First-principles data

[SevenNet-0 (machine-learned potential)] Ga2Al2P3Bi [P3m1, no. 156]: elastic constant C44 = 15.47 GPa, Poisson's ratio (Hill average) = 0.353, longitudinal speed of sound in a polycrystal = 4.467 km/s, transverse speed of sound in a polycrystal = 2.129 km/s, elastic Debye temperature = 250.2 K
[rVV10] graphite (carbon) [P63/mmc, no. 194], [1-100] axis strained uniaxially by -1%: energy relative to the unstrained cell = 3.125 meV/atom, uniaxial stress, positive in tension = -10.47 GPa
[r2SCAN] aluminum monotelluride (AlTe) [Fm-3m, no. 225] (remark: without LO-TO splitting): highest zone-center phonon frequency = 124 cm-1
[LDA] ordered HgS0.25Se0.25Te0.5 [I-42m, no. 121]: formation energy = -0.2 eV/atom
[HSE06] MnFe2ZnN [P4/mmm]: volume = 12 Å³/atom
[optB86b-vdW] Hf3C2N [P-3m1, no. 164]: density of states within about 0.2 eV of the Fermi level = 0.161 states/eV per atom
[HSE06+BSE] hafnium tungstate (HfW2O8) [C2/m, no. 12]: binding energy of the lowest direct exciton = 1.549 eV, energy of the lowest bright exciton = 3.699 eV, refractive index at 589 nm with excitons = 2.006
[r2SCAN] Pd2AgGa [I4/mmm]: density = 10.69 g/cm³, mean distance to the nearest neighbour = 2.725 Å, lattice constant a = 4.131 Å, lattice constant c = 7.111 Å, mean distance from the Pd site to its 12 nearest neighbours = 2.790 Å